First-principles data

Within r2SCAN+rVV10, NO3Cl [P21] is found to have a crystal density of 2.04 g/cm^3, an energy relative to competing phases of 67 meV atom⁻¹ and an energy of cohesion of 3.03 eV per atom.

bismuth magnesium iodide (Bi2MgI2) [P-3m1] was studied in HSE06 with spin-orbit coupling, where its energy gap Eg from HSE06 with spin-orbit interaction equals 0.39 eV and its topologically nontrivial band gap calculated with HSE06 equals 0.39 eV.

Within G0W0@r2SCAN, before the exciton, Na6HSe2F [Fm-3m] is found to have a calculated Eg (G0W0, no excitonic correction) of 5.48 eV.

Zr3Nb2Si3C [Pc] was studied in DFT-r2SCAN, where its volume per atom equals 16.4 Å3/atom.

Within at 0 K, r2SCAN, sodium lead bismuth oxide (NaPb2BiO6) [R3] is found to have a largest clamped electro-optic coefficient of 4.97 pm/V, a maximum clamped electro-optic figure of merit n³r/ε (ε along the field) of 3.86 pm/V and a maximum n³r (clamped) of 85.4 pm/V.

LiAlF4 [P21/c] was studied in DFT-PBEsol, where its net magnetization equals 0.00 μB per atom.

sodium aluminum antimonide (Na3AlSb2) [Ibam] was studied in r2SCAN+rVV10, where its net magnetization equals 0.00 μB per atom.

Within DFT-r2SCAN, Ca2Pt2Ge [Immm] is found to have a net magnetization of 0.00 μB per atom.

La4Yb intermetallic [R-3m] was studied in DFT-PBEsol, where its logarithmic average phonon frequency ω_log equals 6.4 meV, its intrinsic London penetration depth equals 97 nm, its clean-limit coherence length equals 10 nm, its spread of SC gap Δ(k) over the FS equals 27 % and its electron–phonon coupling constant times mean square phonon energy equals 89 meV².

KMgBO3 [C2/m] was studied in r2SCAN, of the electrons alone, at long wavelengths, where its birefringence equals 0.061 and its index of refraction (n) equals 1.519.

Within DFT-HSE06, barium yttrium protactinium oxide (Ba2YPaO6) [Fm-3m] is found to have a calculated bandgap energy of 5.55 eV.

gallium zirconium sulfide (Ga2ZrS4) [P3m1] was studied in r2SCAN+rVV10, where its net magnetization equals 0.00 μB per atom.

lead gallium niobium oxide (Pb2GaNbO6) [R3] was studied in DFT-HSE06, where its calculated bandgap energy equals 3.71 eV.

Within r2SCAN+rVV10, potassium sodium silver bromide (KNa2AgBr4) [I-4m2] is found to have an energy relative to competing phases of 44 meV atom⁻¹.

Within Boltzmann equation in r2SCAN, PbMgGe2O6 [C2/c] (temperature: 300) is found to have a direction-averaged lattice contribution to the thermal conductivity at room temperature from Boltzmann transport theory at the r2SCAN level of 3.29 W/m-K, a smallest principal value of the lattice thermal conductivity tensor at room temperature from the Boltzmann transport equation with r²SCAN of 2.91 W/m-K and a κL anisotropy (max/min) at room temperature from the r²SCAN phonon BTE of 1.26.

ZnGeSiO5 [C2/c] was studied in DFT-HSE06, where its ΔHf equals -2.09 eV per atom.